Calculated properties

HSE06 with spin-orbit coupling where it matters, at 300 K run on CdAu2SnTe2Se2 (C2, No. 5) finished: hole density-of-states effective mass (HSE06) = 0.83 mₑ
HSE06 with spin-orbit coupling where it matters, at 300 K run on ZnAu2SnTeS3 (Cm, No. 8) finished: hole density-of-states effective mass (HSE06) = 1.95 mₑ